r2SCAN+U predicts that GaMoO4 [I41md] (remark: without LO-TO splitting) has a top zone-centre optical mode of 842 1/cm.